Calculated properties

NiYB₂ in Cmcm was studied in DFT-r2SCAN, where its formation energy per atom equals -0.51 eV/atom.

CrLiK₂Cl₆ in P3̄m1 was studied in r²SCAN with spin-orbit coupling, self-consistent, where its K (self-consistent r2SCAN+SOC) equals 0.00 MJ/m³.

GeH4 in P42/mcm was studied in r²SCAN+rVV10, where its formation energy per atom equals 0.33 eV/atom.

VScAg₂S₄ in C2/m was studied in DFT-r2SCAN, where its maximum local moment m_max equals 1.72 μ_B, its magnetisation μ_0M equals 0.00 T and its energy of the lowest non-ferromagnetic order relative to the ferromagnetic state equals -6 meV per magnetic atom.

NaCs₃S in Pm3̄m was studied in DFT-PBE, where its V/N equals 65.0 Å^3/atom.

Within DFT-r2SCAN, Al₂Ti in P6₃/mmc is found to have a formation energy per atom of -0.39 eV/atom.

Within DFT-HSE06, BiLu₂O₂ in P3̄m1 is found to have a crystal density of 10.66 g/cc and a signed distance to the hull of all other phases (positive above) of 104 meV atom⁻¹.

BeIr₂YB in F222 was studied in DFT-PBE, where its B_0 equals 156 GPa.

Sn₂InKS₆ in Cm was studied in DD-r²SCANH with spin-orbit coupling, where its smallest vertical gap relative to the band gap E_g, both from DD-r2SCANH equals 0.22 eV.

MnLi₂TeSe in I2₁2₁2₁ was studied in DFT-r2SCAN, where its maximum local moment m_max equals 4.29 μ_B, its magnetisation μ_0M equals 0.00 T and its energy of the lowest non-ferromagnetic order relative to the ferromagnetic state equals -74 meV per magnetic atom.

CrPdO₄ in Cmmm was studied in DFT-r2SCAN, where its V/N equals 10.0 Å^3/atom.

Within DFT-r2SCAN, BiPd₆Fe in Fm3̄m is found to have a crystal density of 11.86 g/cc, a signed distance to the hull of all other phases (positive above) of 41 meV atom⁻¹, a cohesion energy of 4.10 eV/atom and a N(E_F) of 0.18 per eV per atom.